Fe2Ga2S5 (space group P-3m1, trigonal) / r2SCAN+rVV10 / me* 1.99 m₀